Calculated properties

HSE06 gives the Zn_Ga–Zn_Ga pair in hexagonal gallium nitride (charge 0, spin 1, about Cs symmetry, nucleus: Zn with 4 N at 1.99 to 2.06 Å, part of the defect, 2.06 Å from the atom with the most spin, mean of 2 alike) (remark: probably depends on the cell's size; the isotropic part lacks core polarization) a zinc-67 hyperfine interaction along the principal axis of weakest coupling of -22.5 MHz, an intermediate-magnitude principal value of the ⁶⁷Zn hyperfine tensor of -29.1 MHz and a largest-magnitude principal value of the ⁶⁷Zn hyperfine tensor of -33.1 MHz.

HSE06 gives the Zn_Ga–W_In pair in InGaZnO4 (IGZO) [P2/m] (Ga and Zn ordered in rows, charge +1, spin 1/2, on the In site with 6 O at a mean 2.19 Å, about C1 symmetry, nucleus: Zn with 4 O at 1.96 to 2.04 Å, 3.61 Å from the atom with the most spin) (remark: the isotropic part lacks core polarization) a zinc-67 hyperfine interaction along the principal axis of weakest coupling of 4.83 MHz, an intermediate-magnitude principal value of the ⁶⁷Zn hyperfine tensor of 4.86 MHz and a largest-magnitude principal value of the ⁶⁷Zn hyperfine tensor of 5.72 MHz.